{"formula": "CsRbO₈BrCl", "sg": "R3m", "xc": "r²SCAN", "median energy of the optical transitions [eV]": 12.17}
{"formula": "SnZrVTe₆", "sg": "Cm", "xc": "rVV10", "density of states within about 0.2 eV of the Fermi level [states/eV per atom]": 0.714, "spin polarisation near the Fermi level [%]": 32.15, "largest spin moment on one atom [μB]": 1.351}
{"formula": "Sb₂Sc₂Se₃Te₃", "sg": "R3m", "case": "-1.5% isotropic strain within the (0001) plane", "xc": "HSE06+D3", "calculated smallest direct gap [eV]": 1.073, "energy relative to the unstrained cell [meV/atom]": 4.157, "mean in-plane stress, positive in tension [GPa]": -1.587}
{"formula": "Ba₂GaSnP", "sg": "P2₁/m", "xc": "SevenNet-0 (machine-learned potential)", "shear modulus (Hill average) [GPa]": 12.39, "Young's modulus (Hill average) [GPa]": 32.47, "Poisson's ratio (Hill average)": 0.311, "longitudinal speed of sound in a polycrystal [km/s]": 3.126, "transverse speed of sound in a polycrystal [km/s]": 1.638, "elastic Debye temperature [K]": 165.9}
{"formula": "Ba2CdPBi", "sg": "Cmc21", "xc": "PBEsol", "calculated smallest direct gap [eV]": 0.322}
{"formula": "C₄H₉NSe₃", "sg": "P2₁2₁2₁", "xc": "DD-PBE0", "calculated band gap [eV]": 2.79}
{"formula": "BeHgGe₂P₄", "sg": "C2", "xc": "r²SCAN", "calculated band gap [eV]": 1.14}
{"formula": "TiNBr", "sg": "R3̄m", "case": "(0001) plane strained biaxially by +1.5%, remaining dimensions unchanged", "xc": "rev-vdW-DF2", "energy relative to the unstrained cell [meV/atom]": 4.817, "mean in-plane stress, positive in tension [GPa]": 3.169}